Calculated properties

Ge2Sc2SeTe4 [Cm, no. 8] was studied in r²SCAN+rVV10, where its hole effective mass m_h* harmonically averaged over directions equals 0.155 mₑ.